Calculated properties

compound  symmetry  system  functional  result
orthorhombic W2TiMoSe8  Pmm2  (010) plane strained biaxially by +2%  r2SCAN+D3(BJ)  a 3.396 angstrom; b 12.79 angstrom; cell length c 5.929 angstrom; volumetric mass density 7.375 g/cc; average nearest-neighbour interatomic distance 2.543 angstrom; shortest W nearest-neighbour distance 2.533 angstrom
Y2Ga2AlInN6  P1  -0.8% biaxial strain in the (001) plane  PBE  a 6.001 angstrom; b 7.986 angstrom; cell length c 8.091 angstrom; volumetric mass density 5.394 g/cc; average nearest-neighbour interatomic distance 2.005 angstrom; shortest Ga nearest-neighbour distance 1.933 angstrom
orthorhombic ordered Sn0.125Si0.375Ge0.5  Amm2  -  PBEsol  a 4.021 angstrom; b 8.056 angstrom; cell length c 11.39 angstrom; volumetric mass density 4.443 g/cc; average nearest-neighbour interatomic distance 2.430 angstrom; shortest Ge nearest-neighbour distance 2.385 angstrom
monoclinic ordered W0.5Mo0.5O3  Pm  (001) plane strained biaxially by -1.5%  rVV10  a 3.817 angstrom; b 3.690 angstrom; cell length c 7.458 angstrom; volumetric mass density 6.099 g/cc; average nearest-neighbour interatomic distance 1.788 angstrom; shortest O nearest-neighbour distance 1.685 angstrom